rev-vdW-DF2 run on clean NiAl(110), ordered monolayer of the carboxylic acid C13H10O2 (R-COOH → RCOO* + ½ H2, R = biphenyl-4-yl) (remark: this kind of calculation missed its lab check) finished: optimal packing density in terms of energy per molecule, comparing 3.46 and 4.33 = 4.33 molecules/nm²
r²SCAN+rVV10 on rev-vdW-DF2 geometries run on adsorbate-free wurtzite-structure ZnO(10-10), ordered monolayer of the carboxylic acid C13H10O2 (R-COOH → RCOO* + H*, R = biphenyl-4-yl, H* on a surface anion) (remark: this kind of calculation missed its lab check) finished: surface coverage that minimizes the energy per molecule (out of 2.39, 2.98 and 3.98) = 2.98 molecules/nm²
optB88-vdW on rev-vdW-DF2 geometries run on bare ZrN(100), ordered monolayer of the amine C18H39N (R-NH2 → RNH2*, R = octadecyl) (remark: this kind of calculation missed its lab check) finished: surface coverage that minimizes the energy per molecule (out of 3.18, 3.82 and 4.77) = 3.82 molecules/nm²
rev-vdW-DF2 run on adsorbate-free Re(0001) surface, ordered monolayer of the phosphonic acid C10H6F17O3P (R-PO(OH)2 → RPO3H* + ½ H2, R = 1H,1H,2H,2H-perfluorodecyl) (remark: this kind of calculation missed its lab check) finished: surface coverage that minimizes the energy per molecule (out of 2.54, 3.05 and 3.81) = 3.81 molecules/nm²